amorphous In-Ga-Zn-O (In:Ga:Zn = 10:1:1), In atom (neighbours O at 2.05, 2.13, 2.15, 2.28 and 2.29 Å; H at 1.92 Å; nearest metal In at 3.19 Å; 1.92 Å from the defect) at interstitial H (charge -1; as H on metal; nearest metals In at 1.9 Å, In at 2.1 Å, Ga at 2.3 Å, Ga at 2.6 Å and In at 2.8 Å) / r²SCAN (remark: not checked against measurements; a learned potential made the glass; usually not the lowest form at this charge; without the cell's charged background, about 0.2 eV higher per unit of positive charge; with the core hole its sign may differ) / initial-state In 1s core-level shift (CLS) from the mean In binding energy in the defect-free film: -0.31 eV / defect-induced initial-state shift in the In 1s binding energy of the same atom: -0.07 eV
amorphous In-Ga-Zn oxide (In:Ga:Zn = 5:1:3), O atom (bonded to 3 In; 3.98 Å from the defect) at an O vacancy holding one H (charge -1; as H on metal; the missing O was bonded to 2 In, 1 Ga and 1 Zn; nearest metals Ga at 1.8 Å, In at 2.1 Å, In at 2.2 Å, Zn at 2.2 Å and In at 3.5 Å) / r²SCAN (remark: not checked against measurements; a learned potential made the glass; it may ionize in a larger cell; metals trap two of the electrons, and in HSE06 such forms are almost never as stable as charge +1; without the cell's charged background, about 0.2 eV higher per unit of positive charge; with the core hole its sign may differ) / initial-state O 1s core-level shift (CLS) from the mean O binding energy in the defect-free film: -0.90 eV / defect-induced initial-state shift in the O 1s binding energy of the same atom: -0.09 eV